First-principles data

## a 2-atom Sn cluster on Si(111), with one H on each top Si atom, lowest form found, unreacted with the surface
DFT-PBEsol results
remark: the same calculation in r2SCAN+rVV10 missed its lab check; rests on an intact structure that is metastable against reacting with the surface
per-atom dissociation energy of the supported cluster into isolated adatoms: 0.91 eV
dissociation energy for loss of one atom as an isolated adatom: 1.82 eV

## 2-atom Cu cluster on TiN(111), with a full layer of O in the places of the next N, and H on one O in three, most favorable adsorption geometry found, cluster unreacted with the surface
DFT-PBEsol results
remark: the same calculation in r2SCAN+rVV10 missed its lab check; the intact adatom is only metastable; an idealized termination
per-atom dissociation energy of the supported cluster into isolated adatoms: 0.69 eV
dissociation energy for loss of one atom as an isolated adatom: 1.37 eV

## Ta_2 cluster on the clean α-Al2O3(0001) surface, most favorable adsorption geometry found, cluster unreacted with the surface
rev-vdW-DF2 results
remark: the same calculation in r2SCAN+rVV10 missed its lab check
per-atom dissociation energy of the supported cluster into isolated adatoms: 0.99 eV
dissociation energy for loss of one atom as an isolated adatom: 1.97 eV
excess energy per atom relative to the bulk metal: 3.52 eV
E_bind per atom, free-atom reference (positive = stable): 4.73 eV

## a 3-atom W cluster on α-cristobalite SiO2(101) with 4.9 F per nm², lowest form found, unreacted with the surface
DFT-PBEsol results
remark: the same calculation in r2SCAN+rVV10 missed its lab check; a much lower form may have been missed; rests on an intact structure that is metastable against reacting with the surface; the flat form isn't level
per-atom dissociation energy of the supported cluster into isolated adatoms: 4.04 eV
dissociation energy for loss of one atom as an isolated adatom: 5.77 eV
excess energy per atom relative to the bulk metal: 5.02 eV
E_bind per atom, free-atom reference (positive = stable): 4.12 eV

## a 5-atom Mo cluster on bare cubic TaN(100), distorted, lowest form found, unreacted with the surface
RPBE results
remark: the same calculation in r2SCAN+rVV10 missed its lab check; rests on an intact structure that is metastable against reacting with the surface; a soft, vacancy-free slab, unlike the real crystal
per-atom dissociation energy of the supported cluster into isolated adatoms: 1.44 eV
dissociation energy for loss of one atom as an isolated adatom: 1.76 eV
excess energy per atom relative to the bulk metal: 1.60 eV
E_bind per atom, free-atom reference (positive = stable): 4.05 eV
energy cost of dividing into two surface-bound clusters with 3 and 2 atoms: 2.72 eV